First-principles data

[optB86b-vdW] I2 Te3 (No. 12): formation energy = 0.06 eV/atom